1. isolated neutral Cs–Hg atom pair, lowest state found, head-on (180° c.m. scattering), c.m. energies: scalar-relativistic MP2 (remark: not checked against measurements) distance of closest approach (at 1000 eV) 0.787 Å, distance of closest approach (at 3000 eV) 0.577 Å
2. isolated neutral F–Sr atom pair, lowest state found, head-on (180° c.m. scattering), c.m. energies: scalar-relativistic LDA (remark: not checked against measurements) distance of closest approach (at 1 eV) 1.439 Å, distance of closest approach (at 3 eV) 1.392 Å, distance of closest approach (at 10 eV) 1.272 Å, distance of closest approach (at 30 eV) 1.088 Å, distance of closest approach (at 100 eV) 0.860 Å, distance of closest approach (at 300 eV) 0.659 Å
3. isolated neutral Cr–Ta atom pair, lowest state found, head-on (180° c.m. scattering), c.m. energies: scalar-relativistic MP2 (remark: not checked against measurements; lacks spin-orbit coupling, which matters here; less sure, as one determinant describes the pair poorly; far from CCSD(T), as second order isn't enough) distance of closest approach (at 1 eV) 1.414 Å, distance of closest approach (at 3 eV) 1.391 Å, distance of closest approach (at 10 eV) 1.328 Å
4. isolated neutral Ge–Au atom pair, lowest state found, head-on (180° c.m. scattering), c.m. energies: scalar-relativistic Hartree-Fock (remark: not checked against measurements) distance of closest approach (at 1 eV) 1.962 Å, distance of closest approach (at 3 eV) 1.841 Å, distance of closest approach (at 10 eV) 1.640 Å, distance of closest approach (at 30 eV) 1.417 Å, distance of closest approach (at 100 eV) 1.157 Å, distance of closest approach (at 300 eV) 0.920 Å
5. isolated neutral Cl–Ba atom pair, lowest state found, head-on (180° c.m. scattering), c.m. energies: scalar-relativistic Hartree-Fock (remark: not checked against measurements) distance of closest approach (at 1000 eV) 0.594 Å, distance of closest approach (at 3000 eV) 0.4022 Å
6. isolated neutral Li–Ba atom pair, lowest state found, head-on (180° c.m. scattering), c.m. energies: scalar-relativistic MP2 (remark: not checked against measurements; less sure, as one determinant describes the pair poorly) distance of closest approach (at 300 eV) 0.560 Å
7. an isolated pair of neutral Rb and Hg atoms, lowest electronic state found, head-on collision, by centre-of-mass energy: scalar-relativistic PBE0 (remark: not checked against measurements) distance of closest approach (at 1 eV) 2.673 Å, distance of closest approach (at 3 eV) 2.306 Å, distance of closest approach (at 10 eV) 1.883 Å, distance of closest approach (at 30 eV) 1.546 Å, distance of closest approach (at 100 eV) 1.225 Å, distance of closest approach (at 300 eV) 0.968 Å
8. an isolated pair of neutral Li and Cd atoms, lowest electronic state found, head-on collision, by centre-of-mass energy: scalar-relativistic CCSD(T) (remark: not checked against measurements) distance of closest approach (at 1000 eV) 0.3279 Å, distance of closest approach (at 3000 eV) 0.1952 Å
9. isolated neutral W–Os atom pair, lowest state found, head-on (180° c.m. scattering), c.m. energies: scalar-relativistic Hartree-Fock (remark: not checked against measurements; lacks spin-orbit coupling, which matters here) distance of closest approach (at 3 eV) 1.933 Å, distance of closest approach (at 10 eV) 1.675 Å, distance of closest approach (at 30 eV) 1.448 Å, distance of closest approach (at 100 eV) 1.206 Å
10. an isolated pair of neutral Zr and Sb atoms, lowest electronic state found, head-on collision, by centre-of-mass energy: scalar-relativistic Hartree-Fock (remark: not checked against measurements) distance of closest approach (at 1 eV) 2.311 Å, distance of closest approach (at 3 eV) 2.125 Å, distance of closest approach (at 10 eV) 1.850 Å, distance of closest approach (at 30 eV) 1.567 Å, distance of closest approach (at 100 eV) 1.239 Å, distance of closest approach (at 300 eV) 0.955 Å
11. isolated neutral N–Au atom pair, lowest state found, head-on (180° c.m. scattering), c.m. energies: scalar-relativistic ωB97M-V (remark: not checked against measurements) distance of closest approach (at 1 eV) 1.512 Å, distance of closest approach (at 3 eV) 1.433 Å, distance of closest approach (at 10 eV) 1.286 Å, distance of closest approach (at 30 eV) 1.105 Å, distance of closest approach (at 100 eV) 0.879 Å, distance of closest approach (at 300 eV) 0.678 Å
12. isolated neutral Zr–Lu atom pair, lowest state found, head-on (180° c.m. scattering), c.m. energies: scalar-relativistic r2SCAN (remark: not checked against measurements; r2SCAN's free Zr atom has a configuration that isn't the lowest in CCSD(T)) distance of closest approach (at 1 eV) 1.973 Å, distance of closest approach (at 3 eV) 1.852 Å, distance of closest approach (at 10 eV) 1.654 Å, distance of closest approach (at 30 eV) 1.429 Å, distance of closest approach (at 100 eV) 1.162 Å
13. an isolated pair of neutral Br and Lu atoms, lowest electronic state found, head-on collision, by centre-of-mass energy: scalar-relativistic Hartree-Fock (remark: not checked against measurements) distance of closest approach (at 1 eV) 1.945 Å, distance of closest approach (at 3 eV) 1.873 Å, distance of closest approach (at 10 eV) 1.707 Å, distance of closest approach (at 30 eV) 1.474 Å, distance of closest approach (at 100 eV) 1.169 Å, distance of closest approach (at 300 eV) 0.913 Å
14. Te + Te system (two neutral atoms in free space), lowest state found, head-on (180° c.m. scattering), c.m. energies: scalar-relativistic ωB97M-V (remark: not checked against measurements) distance of closest approach (at 1 eV) 2.063 Å, distance of closest approach (at 3 eV) 1.984 Å, distance of closest approach (at 10 eV) 1.816 Å, distance of closest approach (at 30 eV) 1.584 Å, distance of closest approach (at 100 eV) 1.279 Å, distance of closest approach (at 300 eV) 1.013 Å
15. isolated neutral H–Cu atom pair, lowest state found, head-on (180° c.m. scattering), c.m. energies: scalar-relativistic ωB97M-V (remark: not checked against measurements) distance of closest approach (at 1 eV) 0.978 Å, distance of closest approach (at 3 eV) 0.910 Å, distance of closest approach (at 10 eV) 0.771 Å, distance of closest approach (at 30 eV) 0.600 Å, distance of closest approach (at 100 eV) 0.4183 Å, distance of closest approach (at 300 eV) 0.2813 Å
16. isolated neutral Na–Os atom pair, lowest state found, head-on (180° c.m. scattering), c.m. energies: scalar-relativistic LDA (remark: not checked against measurements) distance of closest approach (at 300 eV) 0.749 Å, distance of closest approach (at 1000 eV) 0.531 Å, distance of closest approach (at 3000 eV) 0.3658 Å
17. isolated neutral Ge–Se atom pair, lowest state found, head-on (180° c.m. scattering), c.m. energies: scalar-relativistic LDA (remark: not checked against measurements) distance of closest approach (at 1000 eV) 0.594 Å, distance of closest approach (at 3000 eV) 0.4137 Å
18. isolated neutral Xe–La atom pair, lowest state found, head-on (180° c.m. scattering), c.m. energies: scalar-relativistic MP2 (remark: not checked against measurements; less sure, as one determinant describes the pair poorly) distance of closest approach (at 100 eV) 1.377 Å, distance of closest approach (at 300 eV) 1.044 Å
19. isolated neutral Na–Au atom pair, lowest state found, head-on (180° c.m. scattering), c.m. energies: scalar-relativistic MP2 (remark: not checked against measurements; less sure, as one determinant describes the pair poorly) distance of closest approach (at 30 eV) 1.292 Å
20. isolated neutral V–Br atom pair, lowest state found, head-on (180° c.m. scattering), c.m. energies: scalar-relativistic LDA (remark: not checked against measurements) distance of closest approach (at 1 eV) 1.695 Å, distance of closest approach (at 3 eV) 1.633 Å, distance of closest approach (at 10 eV) 1.489 Å, distance of closest approach (at 30 eV) 1.289 Å, distance of closest approach (at 100 eV) 1.028 Å, distance of closest approach (at 300 eV) 0.792 Å
21. isolated neutral Ni–Rb atom pair, lowest state found, head-on (180° c.m. scattering), c.m. energies: scalar-relativistic r2SCAN (remark: not checked against measurements) distance of closest approach (at 1 eV) 1.839 Å, distance of closest approach (at 3 eV) 1.680 Å, distance of closest approach (at 10 eV) 1.474 Å, distance of closest approach (at 30 eV) 1.259 Å, distance of closest approach (at 100 eV) 1.010 Å, distance of closest approach (at 300 eV) 0.800 Å
22. isolated neutral Cu–Re atom pair, lowest state found, head-on (180° c.m. scattering), c.m. energies: scalar-relativistic LDA (remark: not checked against measurements) distance of closest approach (at 300 eV) 0.861 Å, distance of closest approach (at 1000 eV) 0.651 Å, distance of closest approach (at 3000 eV) 0.4774 Å
23. isolated neutral C–Sr atom pair, lowest state found, head-on (180° c.m. scattering), c.m. energies: scalar-relativistic Hartree-Fock (remark: not checked against measurements) distance of closest approach (at 1000 eV) 0.3937 Å, distance of closest approach (at 3000 eV) 0.2456 Å
24. isolated neutral Ti–Cu atom pair, lowest state found, head-on (180° c.m. scattering), c.m. energies: scalar-relativistic ωB97M-V (remark: not checked against measurements) distance of closest approach (at 1 eV) 1.821 Å, distance of closest approach (at 3 eV) 1.667 Å, distance of closest approach (at 10 eV) 1.419 Å, distance of closest approach (at 30 eV) 1.186 Å, distance of closest approach (at 100 eV) 0.934 Å, distance of closest approach (at 300 eV) 0.712 Å